Simulation summary

According to HSE06 on r2SCAN geometries, AlAs (F-43m) with Zn on 3.12% of the Al sites (6.8×10²⁰ cm⁻³) (periodic array of neutral dopants, at the undoped r2SCAN lattice, no spin-orbit coupling) (remark: this method missed its lab check) has an optical effective mass of the undoped host at the same hole concentration in the rigid-band approximation of 0.531 m0 and an unscreened plasma energy of the undoped host in the rigid-band approximation at the same hole concentration of 1.33 eV.

According to LAK on r2SCAN geometries, BP (F-43m) with Ge on 3.12% of the P sites (1.3×10²¹ cm⁻³) (periodic array of neutral dopants, at the undoped r2SCAN lattice, no spin-orbit coupling) (remark: the same calculation in HSE06 missed its lab check) has an optical effective mass of the undoped host at the same hole concentration in the rigid-band approximation of 0.419 m0 and an unscreened plasma energy of the undoped host in the rigid-band approximation at the same hole concentration of 2.10 eV.

At the LAK on r2SCAN geometries level, Si3Ge (P-4m2) doped with boron to 3.8×10²⁰ cm⁻³ (1.04% of the silicon sites) (ordered alloy, neutral dopants repeated periodically, site with 4 Si neighbors, r2SCAN lattice constants of the undoped host, site symmetry -42m, SOC neglected) (remark: the same calculation in HSE06 missed its lab check; another form is close in energy, and other methods may prefer it) shows an optical effective mass of the undoped host at the same hole concentration in the rigid-band approximation of 0.340 m0 and an unscreened plasma energy of the undoped host in the rigid-band approximation at the same hole concentration of 1.24 eV.

According to HSE06 on r2SCAN geometries, GaP (F-43m) at 6.25% Mg occupancy of the Ga site (1.5×10²¹ Mg atoms per cm³) (periodic neutral impurities, r2SCAN lattice of the undoped host, spin-orbit coupling neglected) (remark: this method missed its lab check) has an optical effective mass of the undoped host at the same hole concentration in the rigid-band approximation of 0.475 m0 and an unscreened plasma energy of the undoped host in the rigid-band approximation at the same hole concentration of 2.12 eV.

According to TASK on r2SCAN geometries, AlP (F-43m) at 6.25% Zn occupancy of the Al site (1.5×10²¹ Zn atoms per cm³) (periodic neutral impurities, r2SCAN lattice of the undoped host, spin-orbit coupling neglected) (remark: the same calculation in HSE06 missed its lab check) has an optical effective mass of the undoped host at the same hole concentration in the rigid-band approximation of 0.653 m0 and an unscreened plasma energy of the undoped host in the rigid-band approximation at the same hole concentration of 1.79 eV.

At the HSE06 on r2SCAN+rVV10 geometries level, HfS2 (P-3m1) with 2.08% Br substitution for S (6.2×10²⁰ cm⁻³) (layered bulk, periodic dopants (q = 0), undoped r2SCAN+rVV10 cell, w/o SOC) (remark: this method missed its lab check) shows a Drude effective mass of the dopant-free host with as many conduction electrons, modelled with rigid bands of 0.663 m0 and an unscreened plasma energy of the undoped host in the rigid-band approximation at the same electron concentration of 1.14 eV.

At the DFT (r2SCAN) level, Ge-doped cubic BN (F-43m) with 6.25% of the B sites substituted (5.3×10²¹ cm⁻³) (periodic neutral impurities, r2SCAN lattice of the undoped host, spin-orbit coupling neglected) (remark: the same calculation in HSE06 missed its lab check) shows a Drude effective mass of the dopant-free host with as many conduction electrons, modelled with rigid bands of 0.481 m0 and an unscreened plasma energy of the undoped host in the rigid-band approximation at the same electron concentration of 3.90 eV.

At the HSE06 on r2SCAN geometries level, AlAs (F-43m) at 6.25% Cd occupancy of the Al site (1.4×10²¹ Cd atoms per cm³) (periodic neutral impurities, r2SCAN lattice of the undoped host, spin-orbit coupling neglected) (remark: this method missed its lab check) shows an optical effective mass of the undoped host at the same hole concentration in the rigid-band approximation of 0.554 m0 and an unscreened plasma energy of the undoped host in the rigid-band approximation at the same hole concentration of 1.84 eV.

According to HSE06 on r2SCAN geometries, cubic SiC (3C, F-43m) doped with 7.6×10²⁰ cm⁻³ Se (1.56% of the C sites) (periodic neutral impurities, r2SCAN lattice of the undoped host, spin-orbit coupling neglected) (remark: this method missed its lab check) has a Drude effective mass of the dopant-free host with as many conduction electrons, modelled with rigid bands of 0.362 m0 and an unscreened plasma energy of the undoped host in the rigid-band approximation at the same electron concentration of 2.40 eV.

At the LAK on r2SCAN+rVV10 geometries level, 2H-WSe2:V (P63/mmc, [V] = 6.7×10²⁰ cm⁻³, 4.17% of W sites) (layered bulk, periodic dopants (q = 0), undoped r2SCAN+rVV10 cell, w/o SOC) (remark: the same calculation in HSE06 missed its lab check) shows an optical effective mass of the undoped host at the same hole concentration in the rigid-band approximation of 0.829 m0 and an unscreened plasma energy of the undoped host in the rigid-band approximation at the same hole concentration of 1.06 eV.

At the TASK on r2SCAN geometries level, SiGe (F-43m) at 6.25% Mg occupancy of the Ge site (1.5×10²¹ Mg atoms per cm³) (ordered alloy supercell, periodic charge-neutral doping, pristine r2SCAN lattice constants, SOC not included) (remark: the same calculation in HSE06 missed its lab check) shows an optical effective mass of the undoped host at the same hole concentration in the rigid-band approximation of 0.364 m0 and an unscreened plasma energy of the undoped host in the rigid-band approximation at the same hole concentration of 3.33 eV.

At the TASK on r2SCAN geometries level, AlSb (F-43m) at 6.25% Si occupancy of the Sb site (1.1×10²¹ Si atoms per cm³) (periodically repeated neutral impurity, at the pure host's r2SCAN+rVV10 lattice constants, SOC not included) (remark: the same calculation in HSE06 missed its lab check) shows an optical effective mass of the undoped host at the same hole concentration in the rigid-band approximation of 0.435 m0 and an unscreened plasma energy of the undoped host in the rigid-band approximation at the same hole concentration of 1.84 eV.